Computed values

Crystal, Symmetry, Functional, Average volume per atom [Å^3/atom]
LaIrIn₂, "Cmcm, orthorhombic", PET-OMat-S (machine-learned potential), 23.8